Simulation summary

Task: estimate the LDA on r²SCAN+rVV10 geometries result for an unsupported (111) nanosheet comprising 3 cationic layers of orthorhombic Pca21-HfO$_{2}$ (uncapped clean surfaces, c-axis polar) (remark: not checked against measurements).
Answer: E(parent bulk) − E(monoclinic P21/c bulk) 48.6 meV per cation and vacuum level (VL) offset of the +P face with respect to the −P face -1.08 eV